Computed values

| Formula | Space group | Case | Theory | Result |
|---|---|---|---|---|
| Fe4Ni5 | Immm | - | MACE-MPA-0 (machine-learned potential) | atomic volume 11 Å3/atom |
| CaAu2GeS2Se2 | C2 | - | PBEsol | me* 0.30 m_e |
| Ag1 Au1 Mg1 Ti1 | F-43m, cubic | Cu replacing Ag, 1 of 8 replaced | BEEF-vdW | density of states within about 0.4 eV of the Fermi energy 0.644 states/eV per atom |
| Cs1 Rb1 S4 Sb2(100) | C2, monoclinic | 7.9 Å thick | HSE06 | E_surf 0.1 J m-2 |
| Au3 Pt1 | C2/m, monoclinic | neutral Au monovacancy (site 2 of 3), periodic cell with 32 atoms | WC | density of states within about 0.4 eV of the Fermi energy 0.379 states/eV per atom |
| Co4 Ir3 | R3m, rhombohedral | - | PBEsol | unit-cell edge length a 2.623 Å; cell parameter along the c axis 43.23 Å |
| Ag1 Al1 S4 Zn2 | I-42m, tetragonal | Au replacing Zn, 1 of 8 replaced | PBEsol | substitution energy 2.5 eV |
| As2 Hf1 Ni1 | Pnma, orthorhombic | - | r²SCAN | theoretical band-gap energy 0.0 eV |